Calculated properties

Ca6S5Se [C2/m], -3% axial strain in the [100] direction | GGA-PBEsol (remark: without LO-TO splitting) | highest phonon wavenumber at q = 0 (without LO–TO splitting): 279 cm⁻¹
AuAg [R-3m] | PET-OMAD-S (machine-learned potential) | polycrystalline shear modulus in the Voigt-Reuss-Hill approximation: 35.05 GPa | Hill-averaged Young's modulus: 96.93 GPa | Voigt-Reuss-Hill Poisson ratio ν_VRH: 0.383 | polycrystalline P-wave velocity: 3.495 km/s | transverse acoustic velocity vT in polycrystalline form: 1.523 km/s | Debye temperature from elastic wave velocities: 200.1 K